Computed values

Cd2Mg4S5Se in #156 | DFT-HSE06 | mean atomic volume: 24.1 A^3/atom
TiCoGe in P-62m, at 10 GPa | DFT-r2SCAN | reflectance (589 nm): 57.05 % | optical constant n at 589 nm: 3.676 | optical constant n at 193 nm: 2.009 | extinction coefficient k at 193 nm: 1.952
intermetallic MoRu3Ni2 in #38, [100] axis strained uniaxially by +2% | OFR2 | calculated VBM–CBM gap: 0.00 eV
ordered InP0.4As0.6 in #119 | GFN1-xTB (tight binding) | c44: 22.63 GPa | Voigt-Reuss-Hill Poisson ratio ν_VRH: 0.361 | hardness (Vickers, empirical estimate): 2.702 GPa | longitudinal sound velocity vl (polycrystalline): 3.976 km s⁻¹ | transverse wave speed cT in a polycrystalline solid: 1.854 km s⁻¹ | elastic-constant Debye temperature TD: 206.0 K
Ga2Al5As4Bi3 in #160 | PET-OMAD-S (machine-learned potential) | wavenumber of the lowest-lying optical phonon at the Brillouin zone centre (negative if imaginary): 22.96 cm⁻¹
Sc2MnCuSi4 (scandium manganese copper silicide) in #38, biaxially strained by +2.4% in the (001) plane | vdW-DF2 | average DOS within approximately ±0.2 eV of the Fermi level: 0.477 states/eV per atom
chromium(III) oxychloride, ultrathin sheet, uniaxially strained in-plane by -0.5%, normal to a shortest lattice vector | DFT-PBEsol | maximum site-projected spin moment: 2.381 μ_B | energy relative to the unstrained structure: 0.320 meV per atom | in-plane uniaxial stress (+ tensile, − compressive): -0.937 N/m
SrPbSn2O6 (strontium lead tin oxide) in #125 | revTPSS (remark: doubtful: it includes the strain energy of another functional's geometry) | total energy with respect to the I-42m-ordered phase: 1.678 meV per atom
Cd3Zn2Se3Te2 in #8 | evGW0@r2SCAN | calculated minimum direct band gap: 1.578 eV
Pd3Te8 in R-3, +1.6% uniaxial strain along [0001] | optB88-vdW | calculated VBM–CBM gap: 0.00 eV
Cr5Te6Se2 in #12 | DFT-PBEsol | total magnetic moment per atom: 1.09 μB/atom
intermetallic Ta2CoAg in #25 | DFT-r2SCAN | total magnetic moment per atom: 0.43 μB/atom